Simulation summary

DFT-PBE predicts that monoclinic Ge3SSeTe [Cm] has a volume of 25 Å³/atom.

GLLB-SC predicts that KNaH<sub>2</sub>Te<sub>2</sub> [#6] (+3.6% strain applied along the [010] axis) has a hole mass (harmonic mean over directions) of 0.826 m_e.

DFT-PBEsol predicts that Cd<sub>6</sub>S<sub>5</sub>Se [#115] has a lattice constant a of 4.151 Å, a lattice constant c of 17.58 Å, a density of 5.010 g/cm³ and a mean distance to the nearest neighbour of 2.533 Å.

DFT-PBEsol gives HfNbC<sub>2</sub> [#123] a density of states within about 0.2 eV of the Fermi level of 0.298 states/eV per atom, a mean Fermi velocity of 7.011 10⁵ m/s, a shear modulus (Hill average) of 210.9 GPa, a Young's modulus (Hill average) of 508.3 GPa, an elastic constant C11 of 552.9 GPa and an elastic constant C12 of 192.8 GPa.

RPBE predicts that MnCoTe<sub>2</sub> [#164] has a volume of 22 Å³/atom.

PET-OMat-S (machine-learned potential) gives MgEu [#221] (-3% strain applied along the [001] axis) an energy relative to the unstrained cell of 1.441 meV/atom and a uniaxial stress, positive in tension of -0.490 GPa.

DFT-PBE predicts that Ga<sub>4</sub>AsSb<sub>3</sub> [#215] (remark: doubtful) has a density of states within about 0.2 eV of the Fermi level of 0.019 states/eV per atom.

RPBE predicts that molybdenum monocarbide [#194] has a density of states within about 0.2 eV of the Fermi level of 0.331 states/eV per atom.

MACE-MPA-0 (machine-learned potential) gives In<sub>2</sub>AlGaTe<sub>6</sub> [#1] a lowest optical phonon at the zone centre (negative if imaginary) of 27.69 cm⁻¹.

PET-OMAD-S+D3(BJ) (machine-learned potential) predicts that monoclinic indium monoselenide (remark: doubtful: it relaxed to a cell whose proportions differ from the given one's by over 8%) has a volume of 24 Å³/atom.

DFT-r2SCAN gives Ti3Co3PbSi2 [P-62m] an energy of formation of -0.4 eV/atom.

PBE+U gives huntite-type GdAl<sub>3</sub>B<sub>4</sub>O<sub>12</sub> a net moment of 0.3 μB/atom.